First-principles data

optB88-vdW//rev-vdW-DF2 predicts that Ti(CH₃)Cl₃/Al₃Ti(110) (Al-terminated) (remark: the same calculation in rev-vdW-DF2 missed its lab check) has an adsorption energy E_ads (negative = bound) of -2.25 eV and a formation energy relative to Ti(s), CH₄(g), HCl(g) and H₂(g) of -5.42 eV.
r2SCAN ΔSCF on r2SCAN+rVV10 geometries predicts that a surface Al atom (bonded to 9 Al, and to F of the adsorbate; 0.2 Å above the adsorbate-free surface's top heavy atom) beside reacted ClF3 (split into Cl (on Al) and 3 × F (on Al)) on clean Al(111) (coverage 0.91 × 10¹⁴ cm⁻²) (remark: its lab check passed, but had no case like this; other products may be lower) has an Al 2p3/2 core-level binding energy relative to E_F (calibrated against one experimental peak) of 73.24 eV, an Al 2p3/2 binding energy shift relative to the substrate peak of 0.59 eV, an initial-state Al 2p3/2 chemical shift referenced to the substrate signal of 0.48 eV and a ΔBE_final(Al 2p3/2) vs. substrate peak of 0.11 eV.
ωB97X-D3(BJ) gives the gas-phase ligand exchange Co(tmeda)Cl2 + Al(CH3)3 → Co(tmeda)(CH3)Cl + Al(CH3)2Cl (tmeda: tetramethylethylenediamine) a new Co–C bond length in the first product of 2.00 Å, a Mayer bond order (MBO) of the newly formed Co–C bond in the first product of 0.98, a Hirshfeld partial charge on the Co atom of the first product of 0.24 e, a length of the newly formed Al–Cl bond in the second product of 2.11 Å, an Al–Cl Mayer bond order in the second product (new bond) of 1.14 and a q(Al) (Hirshfeld, second product) of 0.58 e.
r²SCAN gives a Ga atom (bonded to 4 O; 3.28 Å from the defect) at interstitial H (charge +1; as a hydroxyl; nearest metals Ga at 2.2 Å, Zn at 2.4 Å, Ga at 2.7 Å, In at 2.8 Å and In at 2.9 Å) in amorphous In-Ga-Zn oxide (In:Ga:Zn = 1:4:1) (remark: not checked against measurements; a learned potential made the glass; without the cell's charged background, about 0.2 eV higher per unit of positive charge; with the core hole its sign may differ) an initial-state Ga 1s core-level binding energy shift relative to the Ga average in the defect-free film of 0.21 eV and a defect-induced initial-state shift in the Ga 1s binding energy of the same atom of 0.26 eV.
GGA-PBEsol gives a Janus monolayer of SnS-type Pb₂SeTe with the PbSe half above and the PbTe half below (geometry optimization started from a polar phase) (remark: not checked against measurements) a theoretical E_gap of 0.93 eV.
PBEsol on r2SCAN geometries gives rhodium impurity atoms dissolved in Ru (#194) (remark: the same calculation in r2SCAN missed its lab check on differences between solutes) an equilibrium activation energy for diffusion by the vacancy mechanism, relative to its most stable site of 5.34 eV.
PBEsol on rescaled r2SCAN geometries gives an unsupported (111) film with a thickness of 1.19 nm, made of Ag (#225) (5 atomic layers thick, top surface covered by an ordered chlorine overlayer at 6.9 atoms nm⁻², T = 300 K, current ∥ [12̄1]) (remark: not checked against measurements; the adsorbed atoms are so close that they probably repel and overlap) a G_ball/W (ΔE_F = -0.2 eV) of 12.4 G₀/nm, a G_ball/W (ΔE_F = -0.1 eV) of 11.9 G₀/nm, a G_ball/W (ΔE_F = +0.1 eV) of 10.9 G₀/nm and a G_ball/W (ΔE_F = +0.2 eV) of 10.7 G₀/nm.
LAK on r2SCAN geometries gives C-substituted GaAlAs₂ (P-4m2, 1.56% of As atoms replaced, dopant density 3.4×10²⁰ cm⁻³) (ordered alloy, periodic dopants in charge state q = 0, undoped lattice parameters from r2SCAN, w/o SOC) (remark: the same calculation in HSE06 missed its lab check) a m*_opt along c (rigid-band model of the undoped host at the same hole density) of 0.482 m_0 and a m_opt,⊥c of the pristine host under rigid-band hole doping to the same carrier concentration of 0.484 m_0.
TASK on r2SCAN geometries predicts that BP (F-43m) with Be replacing 1.56% of the B atoms (6.7×10²⁰ cm⁻³) (periodically repeated neutral dopants, lattice constants fixed at the undoped r2SCAN values, no SOC) (remark: not checked against measurements) has a doping-induced valence band edge shift (aligned at the host cores) of 0.107 eV, an unfolded spectral weight of the valence band maximum of 94 %, a percentage contribution of beryllium to the valence band maximum (VBM) of 1.9 %, a dopant-induced CB edge shift (host-core reference) of 0.047 eV, a band-unfolding weight of the CBM state of 99 % and a beryllium character of the conduction band edge of 0.3 %.
r2SCAN molecular dynamics gives one impact of a neutral 5 eV Cl atom on Si(100)-(2×1), with one Br on each dimer atom (incident along the normal, aimed at a point 0.1 Å from the highest Si atom, on a line that passes 0.77 Å from Br 2.1 Å above the top and 0.10 Å from Si at the top, slab at 0 K, depths below the host's highest atom, negative above it) (remark: one trajectory, not a mean) a kinetic energy of the substrate at t = 78.4 fs of 3.05 eV, a kinetic energy of the substrate at t = 98.9 fs of 2.77 eV, a kinetic energy of the substrate at t = 119.8 fs of 2.47 eV, a kinetic energy of the substrate at t = 140.8 fs of 1.98 eV, a kinetic energy of the substrate at t = 182.8 fs of 0.89 eV and a kinetic energy of the substrate at t = 203.8 fs of 0.73 eV.
transition-state theory on r2SCAN+rVV10 predicts that the reaction Ge-Se + CH3OH → Ge-OCH3 + H-Se of one molecule with one Ge-Se bond in amorphous GeSe network (one selected typical bond of 2.4 Å, first shell of 2 Se and 2 Ge around the attacked Ge and 2 Ge around the departing Se, whose bond angle is 96°) (remark: not checked against measurements; a learned potential made the glass; no tunnelling or back reaction) has a common logarithm of the preexponential factor A in s⁻¹ (T = 25 °C, zero-point contribution included) of 14.9, a lg k at 400 °C (rate constant k in s⁻¹, reactant molecule already beside the bond) of -9.5, a log10(r/s⁻¹) for the per-bond rate r at 400 °C and an equilibrium gas pressure of 1 bar of -13.0, a common logarithm of the preexponential factor A in s⁻¹ (T = 400 °C, zero-point contribution included) of 13.6, a lg k at 900 °C (rate constant k in s⁻¹, reactant molecule already beside the bond) of -0.1 and a log10(r/s⁻¹) for the per-bond rate r at 900 °C and an equilibrium gas pressure of 1 bar of -5.4.
r2SCAN molecular dynamics predicts that the recoil ejection of AlCl from the surface of chlorinated α-Al2O3(0001), with 5.1 terminal Cl and 5.1 bridging OH per nm² (kick along the outward normal to the group fragment of 1 Al and 1 Cl as a whole, which has 3 Al-O bonds to the surface and whose Al lies 2.09 Å below the highest atom, 1.37 nm² cell at 0 K, one trajectory after a recoil of 20.64 eV) has a kinetic energy of the fragment of 1 Al and 1 Cl along the normal (at 65.26 fs) of 5.44 eV.
r2SCAN ΔSCF on r2SCAN+rVV10 geometries predicts that a Ga atom (bonded to 2 C and Cl, and to O of the surface) of intact adsorbed GaMe2Cl on α-cristobalite SiO2(101) with 4.9 single silanols per nm² (coverage 0.61 per nm²) (remark: its lab check passed, but had no case like this; its calibration, in a metal, may not carry over) has an E_B(Ga 2p3/2) (adsorbate-free surface E_vac = 0, calibrated to one experimental line) of 1123.14 eV.
r²SCAN predicts that the Σ3 (111)[11̄0] symmetric tilt CSL boundary in CsCl-type IrAl with Ir substituted by Ta (1 solute atom per 0.62 nm²) (remark: not checked against measurements; the fracture surfaces are metastable) has a Rice-Wang change in work of separation per solute atom, solute at its most stable site on either fracture surface (negative if embrittling) of -1.57 eV, a change in work of separation per unit area (solute at its most stable site on either fracture surface) of -0.41 J m-2 and a fracture-surface segregation energy, lowest over the sites of both surfaces, relative to substitutional solute in bulk IrAl (negative = attractive) of -2.89 eV.
RPBE predicts that a single Au adatom at a B step (with a triangular microfacet) of Zr(0001) (remark: the program warned about an electronic state; the slab's magnetism may be an artefact) has a ΔE(terrace → step foot) of -0.163 eV.
ωB97X-D3(BJ) gives the gas-phase addition pathway from VOCl₃ + Si₂H₆ to V(SiH₃O)(SiH₃)Cl₃ (remark: a species has a lower, rearranged form) a silicon–silicon distance for the ruptured bond in the reaction product of 4.40 Å, a bond order (Mayer) of the cleaved silicon–silicon bond in the reaction product of 0.00, a V–Si internuclear separation for the product's new bond of 2.50 Å, a BO_Mayer(V–Si) of the new bond in the product of 0.74, a Si–O internuclear separation for the product's new bond of 1.68 Å and a BO_Mayer(Si–O) of the new bond in the product of 0.93.
RPBE//rev-vdW-DF2 predicts that CH₃N(CH)CH₂ adsorbed on the Al/Ru-terminated RuAl(110) surface (remark: the same calculation in rev-vdW-DF2 missed its lab check) has a formation energy E_f with respect to gaseous CH₄, NH₃ and H₂ of 4.10 eV.
HSE06 on r2SCAN geometries predicts that an O atom (bonded to 2 In, 1 Ga and 1 Zn; 3.12 Å from the defect) at interstitial H (charge -1; as a hydroxyl; nearest metals Zn at 2.4 Å, Zn at 2.6 Å, Ga at 2.7 Å, In at 2.7 Å and In at 3.0 Å) in non-crystalline In–Ga–Zn oxide with [In]:[Ga]:[Zn] = 3:2:1 (remark: such values missed their lab check; a learned potential made the glass; metals trap two of the electrons, and in HSE06 such forms are almost never as stable as charge +1; includes a lasting rearrangement of the glass) has a C_Q(¹⁷O) of 3.01 MHz.
r2SCAN molecular dynamics predicts that the recoil ejection of HfF4 from the surface of reconstructed a-HfO₂ surface with F (outward-normal kick to the whole HfF₄ group incl. shared ligands, 2 Hf-O and 3 F-Hf bonds to the surface, Hf 1.90 Å below the highest atom, 1.19 nm² cell, 0 K, one trajectory, 11.81 eV recoil) (remark: may be off, as the trajectory didn't conserve energy well; a learned potential made the glass) has a net restoring force F acting on the recoiling HfF₄ at 20.04 fs of 6.74 eV/Å, a net restoring force F acting on the recoiling HfF₄ at 38.04 fs of 5.80 eV/Å, a net restoring force F acting on the recoiling HfF₄ at 65.04 fs of 4.30 eV/Å, a net restoring force F acting on the recoiling HfF₄ at 100.95 fs of 2.75 eV/Å, a net restoring force F acting on the recoiling HfF₄ at 150.57 fs of 1.33 eV/Å and a net restoring force F acting on the recoiling HfF₄ at 220.09 fs of 0.45 eV/Å.
ωB97M-V/SMD//B3LYP-D4 predicts that the aqueous cleavage of the Si-N bond of Si(NHSiH3)(NH2)2-NH2 (a cluster model of silicon nitride) by H3PO4 with H3O⁺ (3 further explicit waters, etchant at 1 mol/L, its parts already together, associative path) (remark: this method missed its lab check) has a ΔG(separated reactants → reactant complex) at 25 °C of -35.9 kJ mol⁻¹, a ΔG_TS1 relative to the sum of the isolated reactants (Si–O bond making, T = 25 °C) of -23.9 kJ mol⁻¹, a Gibbs free energy of the first intermediate (adduct) relative to the separated reactants at 25 °C of -94.0 kJ mol⁻¹, a free energy of intermediate 2 (an adduct) with respect to the isolated reactants at 25 °C of -94.5 kJ mol⁻¹, a free energy of the second transition state (Si–N bond breaking) relative to the isolated reactants at 25 °C of -62.8 kJ mol⁻¹ and a ΔG(separated reactants → product complex) at 25 °C of -161.8 kJ mol⁻¹.
r²SCAN predicts that a complex of a Ge-for-Si substitution and H at an interstitial site in β-Si₃N₄ (overall spin moment 0 μB when the defect charge is +1, 1 μB when it is 0) (remark: it has rearranged away from the named sites; one charge is never the lowest (negative U); from an extrapolated curve; such values missed their lab check) has a lattice relaxation energy in charge state 0, starting from the relaxed structure of charge state +1 of 3.24 eV.
r²SCAN gives Mn_Al substitutional defect at a 90° Shockley partial with Al core in AlAs (#216) (Burgers vector 1/6⟨112⟩, line along ⟨110⟩, glide plane (111), core structure: glide set, with the double-period reconstruction, one defect per 16.1 Å of line) (remark: not checked against measurements; includes the potential of a charged line, which depends on the cell) a (+1/0) transition level above the bulk valence band maximum for the defect at the dislocation core of 1.18 eV and a (0/-1) transition level above the bulk valence band maximum for the defect at the dislocation core of 1.25 eV.
rev-vdW-DF2 gives the loss of one N atom from adsorbed N₂O to the Mo(110) surface, leaving NO* and N*, at a CO precoverage of 10.7 per nm² (A = 1.12 nm²) (remark: not checked against measurements; an adsorbed state may be short-lived) a reaction energy relative to isolated adsorbed species, without coadsorbate interactions of -1.42 eV.
r2SCAN+rVV10//rev-vdW-DF2 gives TiBr4 adsorbed on Al-terminated γ-TiAl(110) precovered with 6.6 C2H5 per nm² (1.37 nm² cell) (remark: the same calculation in rev-vdW-DF2 missed its lab check on clean surfaces; the surface itself rearranges; the energy of spin polarization is rev-vdW-DF2's; the program warned about an electronic state; may include a further rebuilding of the surface; the slab's lower magnetic state isn't used; it binds differently on the clean surface) a shift in adsorption energy vs. the clean surface (positive if weaker) of 1.92 eV.
r2SCAN+rVV10//rev-vdW-DF2 predicts that the reaction TaHCp2* → TaCp2* + H* on N-terminated ε-TaN(10-11) (remark: this method puts whole depositions too far uphill; an adsorbate's ring lies on the surface, and has nearly left its metal) has a reaction energy relative to isolated adsorbed species, without coadsorbate interactions of -0.52 eV.
TASK on r2SCAN geometries predicts that InAlP2 (P-4m2) with C on 6.25% of the P sites (1.4×10²¹ cm⁻³) (ordered alloy, periodic array of neutral dopants, at the undoped r2SCAN lattice, no spin-orbit coupling) (remark: not checked against measurements) has a separation above the conduction band edge of the valley at 0.21 of the way from Γ to Z, undoped host of 0.113 eV, a change upon doping in the energy offset from the CBM of the conduction valley at fractional position 0.21 on the path from Γ to Z of -0.044 eV, an undoped-host energy of the conduction-band valley at R measured from the conduction band minimum of 0.117 eV and a shift on doping of the R conduction valley relative to the conduction band minimum of -0.053 eV.
r²SCAN predicts that a Ga atom (bonded to 4 O; 3.36 Å from the defect) at interstitial H (charge +1; as a hydroxyl; nearest metals Zn at 2.5 Å, In at 2.7 Å, In at 2.8 Å, In at 2.8 Å and In at 3.4 Å) in non-crystalline In–Ga–Zn oxide with [In]:[Ga]:[Zn] = 10:1:1 (remark: such values missed their lab check; a learned potential made the glass) has a NQCC C_Q for Ga-71 of 19.0 MHz and a η (EFG) of 0.33.
CCSD(T)//ωB97X-D3(BJ) gives the electron-induced heterolytic dissociation Ge(GeH₃)Cl₃ → GeCl₃⁻ + GeH₃⁺ in the gas phase (remark: not checked against measurements) a 0 K thermochemical threshold energy of 7.08 eV.
r2SCAN + T-matrix and Boltzmann transport predicts that interstitial B in wurtzite GaN (P63mc) (charge +1, no free-carrier scattering, averaged over directions) (remark: this method missed its lab check on dopants that give free carriers; the defect's scattering is probably a little low) has a defect concentration at which κ_latt(300 K) is 10% below its defect-free value of 7.5e+18 cm^-3 and a defect concentration at which κ_latt(300 K) is 50% below its defect-free value of 1e+20 cm^-3.
CCSD(T)//ωB97X-D3(BJ) gives the dissociative (e,2e) ionization of gas-phase Co(SiH₃)(CO)₃ to CO⁺ and neutral Co(SiH₃)(CO)₂ (remark: not checked against measurements; some of this molecule's thresholds have a large triples correction; a ground state's spin is unsure) a 0 K thermochemical threshold energy of 16.22 eV.
r2SCAN with semicore states gives a Zn atom (bonded to 4 O at 1.92 to 2.02 Å) in non-crystalline In–Ga–Zn oxide with [In]:[Ga]:[Zn] = 3:1:1 (pristine, quenched model 5) (remark: such values missed their lab check; a learned potential made the glass) a nuclear quadrupole coupling constant C_Q of ⁶⁷Zn of -20.4 MHz.
r2SCAN+rVV10 predicts that the reaction Si-H + HCl → Si-Cl + H2 of one molecule with one Si-H bond in silicon-rich amorphous SiN:H containing 13 at.% hydrogen (modeled as Si₅₂N₅₆H₁₆) (at one 1.48 Å bond picked for a low transition state, with the attacked Si bonded to 1 H and 3 N, and the leaving H to 1 Si, at the transition state) (remark: the glass is a bond-switching model) has a net charge on the attacked Si by Bader partitioning of 3.01 e, a Bader charge q(H) of the leaving atom of -0.23 e, a QTAIM charge of the molecule's Cl atom of -0.68 e and a QTAIM charge of the transferred H atom of 0.12 e.